First-principles data

binary-encounter-Bethe (BEB) theory on Hartree-Fock orbitals with an ωB97M-V threshold predicts that gaseous Ru(O2CH) (name: (formato)ruthenium) (remark: not checked against measurements; Hartree-Fock's electronic state may differ from DFT's) has a maximum total electron-impact ionization cross section of 10.7 Å² and an incident electron energy at maximum ionization cross section of 86 eV.
optB88-vdW//r2SCAN+rVV10 gives the reaction [C5H13O2Si]* + Ru(chd)(CO)3 → [C5H13O2Si]Ru(chd)(CO)2* + CO (Ru(chd)(CO)3 = tricarbonyl(1,3-cyclohexadiene)ruthenium) at a full inhibitor layer of trimethoxy(propyl)silane (bound by Si(nPr)(OMe)3 + H* → SiC5H13O2* + CH4O; 2.8 per nm²), less one molecule per cell, on amorphous SiO2 with 4.1 OH per nm² (1.45 nm² cell) (remark: not checked against measurements; one patch of a glass that a learned potential made; the slab has a lower form) a reaction energy before product desorption, relative to the separated reactants of 0.55 eV.
DFT-r2SCAN gives an In atom (bonded to 5 O; 3.86 Å from the defect) at an O vacancy (charge +2; the missing O was bonded to 2 In, 1 Ga and 1 Zn; nearest metals Zn at 1.9 Å, Ga at 2.0 Å, In at 2.4 Å, In at 2.6 Å and Ga at 3.3 Å) in non-crystalline In–Ga–Zn oxide with [In]:[Ga]:[Zn] = 2:1:2 (remark: such values missed their lab check, which had only other elements; a learned potential made the glass) a ¹¹⁵In quadrupolar coupling constant C_Q of 255 MHz and a quadrupolar asymmetry parameter ηQ of 0.86.
LAK on r2SCAN geometries predicts that the O atom (of those within 4 Å) whose 1s level changes most at an O vacancy holding two H (charge 0) in amorphous InGaZnO4 of low density (5.53 g/cm³) (remark: such values missed their lab check; a learned potential made the glass; some sites aren't minima in HSE06; some sites include a lasting rearrangement of the glass) has a ¹⁷O C_Q magnitude (mean of 8 sites) of 3.82 MHz, a smallest absolute ¹⁷O NQCC (C_Q) of 8 oxygen sites of 2.30 MHz, an unsigned ¹⁷O QCC (C_Q), max. over 8 sites of 5.35 MHz and a 1σ dispersion in the magnitude of C_Q (e²qQ/h) for ¹⁷O over 8 sites of 1.11 MHz.
DFT-HSE06 gives O-vacancy defect near the interface of an amorphous ZrO₂ film on amorphous Al₂O₃ (z = 3.1 Å into a-ZrO₂ (z = 0 at interface 2), bonding neighbors: 2 Zr) (remark: one site in one model; not converged with the cell's size; a lower structure may be missing; this method missed its lab check) an effective correlation energy U (negative for negative-U behavior), charge state +1 of 0.49 eV.
RPBE on rescaled rev-vdW-DF2 geometries predicts that one Ag atom filling a monovacancy 2.1 Å beneath the Cu(111) surface (remark: the same calculation in rev-vdW-DF2 missed its lab check on pure metals) has a substitution energy of Ag for Cu relative to bulk Ag and bulk Cu of 0.45 eV and a ΔE_seg (this site minus the equivalent site at 4.1 Å depth) of 0.00 eV.
r2SCAN+rVV10 predicts that a free-standing (110) film of 6 cation layers cut from tetragonal (P42/nmc) HfO2 (indexed on a 3.6 × 3.6 × 5.2 Å cell, at +1.5% biaxial strain, bare, held to its symmetry) (remark: not checked against measurements; keeps its phase only while its symmetry is held) has a mean effective coordination number CN_eff for cation plane 1 from the top surface and its counterpart from the bottom surface of 5.0, a mean effective coordination number CN_eff for cation plane 2 from the top surface and its counterpart from the bottom surface of 6.1 and a mean effective coordination number CN_eff for cation plane 3 from the top surface and its counterpart from the bottom surface of 6.2.
LAK with a full core hole on r2SCAN geometries predicts that an O atom (neighbours Zn at 1.97 Å (which has 5 O), In at 2.10 Å (6 O), Ga at 2.14 Å (5 O), In at 2.23 Å (6 O)) in non-crystalline In–Ga–Zn oxide with [In]:[Ga]:[Zn] = 4:2:3 (no defects, quench #2, broadening = 1 eV, energy calibrated to expt. ZnO peak) (remark: such values missed their lab check; a learned potential made the glass) has an oxygen K-edge XAS onset (0.25 Mb cross-section threshold) of 531.77 eV, a normalized first moment of the O K-edge XAS spectrum over 528–548 eV of 538.36 eV, an O K-edge XAS peak position (1st of 2 peaks) of 534.8 eV and an O K-edge XAS peak position (peak 2 of 2) of 538.8 eV.